Simulation summary

formula  space group  functional  result
Sc2(HPO3)3  P63/m  r2SCAN shifted to the HSE06 gap  RI (long-wavelength limit) 1.59; ε∞ 2.53; index of refraction n for 589 nm light 1.61; double refraction at long wavelengths 0.028; optical anisotropy Δn (589 nm) 0.028; Abbe number Vd 56
La6RhO12  No. 148  r2SCAN shifted to the HSE06 gap  RI (long-wavelength limit) 2.47; ε∞ 6.08; index of refraction n for 589 nm light 2.88; double refraction at long wavelengths 0.078; optical anisotropy Δn (589 nm) 0.656; lowest photon energy with direct absorption coefficient α_dir ≥ 1 μm⁻¹ 1.54 eV
tetragonal Rb2TeBr6  No. 87  r2SCAN+rVV10 shifted to the HSE06 gap  RI (long-wavelength limit) 2.19; ε∞ 4.81; index of refraction n for 589 nm light 2.41; double refraction at long wavelengths 0.006; optical anisotropy Δn (589 nm) 0.007; lowest photon energy with direct absorption coefficient α_dir ≥ 1 μm⁻¹ 2.86 eV
FeBe4Si  F-43m  r2SCAN shifted to the HSE06 gap  RI (long-wavelength limit) 4.58; ε∞ 20.9; index of refraction n for 589 nm light 4.92; lowest photon energy with direct absorption coefficient α_dir ≥ 1 μm⁻¹ 1.44 eV; calculated absorption edge offset above Eg 0.17 eV; lowest photon energy with direct absorption coefficient α_dir ≥ 10 μm⁻¹ 1.50 eV